Task: estimate the DFT-r2SCAN result for a vanadium dopant on a titanium site in AlTaTiC (P-6m2, #187) (sublattice concentration 1/8).
Answer: lattice constant a 3.048 Å, length of lattice vector c 13.81 Å, doped-site bond distance d_avg, averaged over the 3 nearest neighbours 2.038 Å and relative change in volume per atom -0.811 %